PbBiO2Br (lead bismuth oxybromide) (I4mm)
functional: DFT-r2SCAN
energy of formation: -1.39 eV per atom

B3Sb2P (Cmc21)
functional: r2SCAN+D3(BJ)
energy of formation: 0.08 eV per atom

Na4BeAs2 (R-3m)
functional: SevenNet-l3i5 (machine-learned potential)
energy of formation: -0.41 eV per atom

KCO3 (R-3c)
functional: DFT-r2SCAN
energy of formation: -1.44 eV per atom

In2MgO6Sn (P-3m1)
functional: rVV10
energy of formation: -1.76 eV per atom

BiCs2PSr2 (P4mm)
functional: DFT-PBEsol
energy of formation: -0.73 eV per atom

CsRbSb2Zn2 (P-3m1)
functional: DFT-PBEsol
energy of formation: -0.36 eV per atom

Al2CaTe4 (I422)
functional: WC
remark: doubtful: it includes the strain energy of another functional's geometry
energy of formation: -0.74 eV per atom

GaGeNb10 (C2/m)
functional: DFT-PBEsol
energy of formation: -0.16 eV per atom

Au3Fe6Ir2Rh (C2/m)
functional: DFT-PBEsol
energy of formation: 0.11 eV per atom

NiPRh (P-62m)
functional: OFR2
remark: doubtful: it includes the strain energy of another functional's geometry
energy of formation: -0.59 eV per atom

Mg4SSe2Te (R3m)
functional: r2SCAN+SOC
energy of formation: -1.38 eV per atom